DFT results

At the transition-state theory on r²SCAN+rVV10 level, the reaction [C6H6N]* + WCl5 → Cl* + [C6H6N]WCl4 at a full inhibitor layer of aniline (bound by aniline + OH* → C6H6N* + H2O; 4.5 per nm²) on non-crystalline Al₂O₃ with 7.2 surface OH groups per square nanometer (1.11 nm² supercell, gas pressure 10 Pa) (remark: not checked against measurements; one patch of a glass that a learned potential made; the slab has a lower form; the top may be a constrained point on the way into the layer; with estimated vibrations) shows an Arrhenius Ea of the reaction from the adsorbed state at 400 °C of 2.40 eV, a log10 of the prefactor of the reaction from the adsorbed state in s⁻¹ at 400 °C of 11.8, a log10 of the first-order rate constant for reaction of the adsorbed species, in s⁻¹, at 400 °C of -6.1, a log10 of the rate constant of the reverse reaction in s⁻¹ at 400 °C of -7.4 and a log10 of the reaction probability per surface collision at 400 °C of -20.6. At the HSE06 ΔSCF on r²SCAN geometries level, fluorine at the oxygen position next to tin at the silicon position (F_O–Sn_Si) in low quartz (silicon dioxide) (charge +1, atom: Sn with 4 O at 1.88 to 2.24 Å, part of the defect) (remark: such values missed their lab check, which had only other elements) shows a Sn 3d core-level binding energy shift relative to substitutional Sn on the Si site in charge state 0 of 1.70 eV. According to r²SCAN+rVV10, polar orthorhombic (Pca21) ZrO₂ with Sr on 3.12% of the cation sites and compensating vacancies on 1.56% of the O sites (uniform switching through the tetragonal structure, (001) film, ε_biax = -1%, one quasirandom Zr₃₁SrO₆₃ cell) has a saddle-point volume per cation site of 33.74 Å^3 and a calculated band gap (at the transition state) of 4.18 eV. At the ωB97M-V/C-PCM//B3LYP-D4 level, the aqueous cleavage of the Si-N bond of Si(NH2)3-NHSiH3 (a cluster model of silicon nitride) by water (helped by NH4⁺) (3 additional explicit H₂O, etchant at 1 mol L⁻¹, associative reaction path) (remark: this method missed its lab check; the change with temperature is unreliable; probably overstates the barrier, as another protonated group would leave first; ωB97M-V's Si-N barriers are far below those from measured etch rates) shows a common logarithm of the transition-state theory (TST) rate per bond per second in 1 molar etchant at 80 °C of 4.2. At the HSE06-D3(BJ)//r²SCAN+rVV10 level, the reaction C2H4(g) → C2H4* (addition to dangling bonds; one C atom bonds to each site) at the two atoms of one dimer (bare Si and bare Si) on otherwise saturated Cl/Si(001)-(2×1) surface (cell area 2.36 nm²) (remark: not checked against measurements) shows a ΔE_ads of the pre-reaction complex (negative when bound) of -1.02 eV and a reaction energy relative to the separated reactants of -2.69 eV. According to r²SCAN-D4/SMD//B3LYP-D4, the aqueous oxidation of the Si-H bond of Si(OSiH3)2(SiH3)-H (a cluster model of silicon's native oxide) by HO2⁻ (stepwise oxidative pathway, 1 M etchant, 3 added explicit waters) (remark: this method missed its lab check) has a maximum Gibbs energy rise from the reactants or any minimum to a later transition state at 25 °C of 26.4 kJ/mol and a common logarithm of the transition-state theory (TST) rate per bond per second in 1 molar etchant at 25 °C of 8.2. At the harmonic transition-state theory on rev-vdW-DF2 level, CH₂CHCH* + O* → CH₂CCH* + OH* on Cu(111) (remark: this method missed its lab check on barriers) shows a common logarithm of the rate constant of the forward reaction in s⁻¹ per site, at 200 °C and unit coverages of 3.3, a common logarithm of the rate constant of the forward reaction in s⁻¹ per site, at 300 °C and unit coverages of 5.1, a common logarithm of the rate constant of the forward reaction in s⁻¹ per site, at 400 °C and unit coverages of 6.4 and a log10 of the reverse rate constant in s⁻¹ at 300 °C, per site at unit coverages of 2.1. According to r²SCAN with semicore states, a Zn atom (bonded to 4 O at 1.90 to 2.01 Å) in low-density a-InGaZnO₄ model with ρ = 5.24 g·cm⁻³ (quenched structure 3, no defects) (remark: such values missed their lab check; a learned potential made the glass) has a ⁶⁷Zn C_Q of -14.7 MHz. At the ωB97M-V//r²SCAN+rVV10 level, adsorption system of HfCl₄ on hydroxylated In₂O₃(111) (bixbyite), 3.4 bridging OH nm^-2 (coverage 0.56 per nm², reacted: split into HfCl3 (on In and O) and Cl (on In), 1 Hf-Cl bond opened) (remark: not checked against measurements; other products may be lower) shows a reactive adsorption energy from the gas (negative if exothermic) of -3.76 eV. According to rev-vdW-DF2, Sn-for-S substitution in a freestanding 2H-phase MoS₂ monolayer (remark: such values missed their lab check) has a (+2/+1) double donor level above the valence band of -0.68 eV, a (+2/+1) double donor level below the conduction band of 2.41 eV, an ε(+2/+1) vs. vacuum of -6.84 eV, a (+1/0) donor level above the valence band of 0.22 eV, a (+1/0) donor level below the conduction band of 1.50 eV and an ε(+1/0) vs. vacuum of -5.94 eV. According to LAK + Boltzmann transport with a constant mean free path, Al6 Fe1 (space group Cmcm) (DFT-r2SCAN optimised structure, b0 < a0 < c0) (remark: the same calculation in r2SCAN missed its lab check; a component's sign depends on the scattering that is assumed; so anisotropic that a polycrystal's value can lie far from the mean) has an ordinary Hall effect (OHE) coefficient in a weak a-axis magnetic field at 295 K (negative for electrons) of -0.651 ×10⁻¹⁰ m³/C, an ordinary low-field Hall coefficient RH for B ∥ b at 295 K (negative for electrons) of -6.09 ×10⁻¹⁰ m³/C, a normal Hall coefficient at 295 K in a weak magnetic field parallel to c (negative for n-type conduction) of 12.4 ×10⁻¹⁰ m³/C and an ordinary RH at 295 K (low-field limit, directional average, negative if electron-like) of 1.87 ×10⁻¹⁰ m³/C. According to r²SCAN + Boltzmann transport with a constant mean free path, La3 Pt4 (space group R-3) (r2SCAN-relaxed structure) (remark: this method missed its lab check; the mean Hall coefficient's sign depends on the scattering that is assumed; the bands' parts of the mean Hall coefficient nearly cancel, so unequal scattering could change even its sign) has an ordinary Hall effect (OHE) coefficient in a weak a-axis magnetic field at 295 K (negative for electrons) of -5.06 ×10⁻¹⁰ m³/C, a normal Hall coefficient at 295 K in a weak magnetic field parallel to c (negative for n-type conduction) of 7.83 ×10⁻¹⁰ m³/C and an ordinary RH at 295 K (low-field limit, directional average, negative if electron-like) of -0.766 ×10⁻¹⁰ m³/C.